With rev-vdW-DF2 with HSE06 band edges, we obtain for Ga on Te's site in alpha-TeO2 (P41212) (with the pure elements as reservoirs) (remark: not checked against measurements) a formation energy with Fermi level in mid gap of -1.25 eV and a most stable charge with Fermi level in mid gap of -1 e.